First-principles data

r2SCAN meta-GGA predicts that a Zn atom (bonded to 5 O; to 4 O without the defect; 3.89 Å from the defect) at interstitial H (charge -1; as H on metal; nearest metals Ga at 1.6 Å, Zn at 2.4 Å, Ga at 3.3 Å, Zn at 3.4 Å and Zn at 3.5 Å) in amorphous InGaZnO4 of low density (4.75 g/cm³) (remark: such values missed their lab check; a learned potential made the glass; usually not the lowest form at this charge) has a zinc-67 quadrupolar coupling C_Q of 25.1 MHz and a quadrupolar asymmetry of 0.46.